DFT results

Compound  System  Method  Remark  Result
bare molybdenum(110)  reaction C4H9S* → C4H9* + S* at a full inhibitor layer of butanethiol (bound by BuSH → C4H9S* + ½ H2; 5.9 per nm²), 1.54 nm² surface unit cell  RPBE//r2SCAN+rVV10  r2SCAN+rVV10 missed its lab check on layers' densities and losses; the products may lie far above their lowest places  reaction energy (to the adsorbed products) 0.48 eV
bond scission in cyclo[C(CH(CH3)2)CH2CH2CH(CH3)CHCH]* that forms cyclo[C(CH(CH3)2)CH2CH2C(CH3)CHCH]* and an adatom of H on Ru(0001)  -  r2SCAN+rVV10//rev-vdW-DF2  not checked against measurements  reaction energy (each species adsorbed separately) -0.20 eV